First-principles data

amorphous Ga2O3, O atom (neighbours Ga at 1.83 Å (which has 4 O), Ga at 1.93 Å (5 O), Ga at 1.97 Å (4 O); 3.03 Å from the defect) at an O vacancy (charge 0; the missing O was bonded to 3 Ga; nearest metals Ga at 1.4 Å, Ga at 1.7 Å, Ga at 2.3 Å, Ga at 3.3 Å and Ga at 3.4 Å) by HSE06 ΔSCF on r²SCAN geometries (remark: not checked against measurements; a learned potential made the glass; includes a lasting rearrangement of the glass) => O 1s binding energy relative to the average for oxygen in the defect-free film -0.56 eV
amorphous SiO2 with an amorphous Al2O3 overlayer, O atom (bonded to 3 Si at 1.70 to 1.83 Å; 4.1 Å from the defect's centre; 2.0 Å into the amorphous SiO2 from the interface) at an O vacancy (charge +2; 3.1 Å into the amorphous SiO2 from the interface) in a stack by PBEsol ΔSCF on HSE06 geometries (remark: atoms' shifts narrowly missed their lab check; one small model of the interface; atoms move off their sites; includes this model's interface dipole) => O 1s core-electron binding energy shift (ΔCEBE), zeroed at the interior average of the amorphous Al2O3 film without the defect 3.29 eV, initial-state contribution to the O 1s core-level shift relative to the mean line position inside defect-free amorphous Al2O3 2.98 eV, final-state term in ΔEB(O 1s), taking the interior mean of the defect-free amorphous Al2O3 as zero 0.31 eV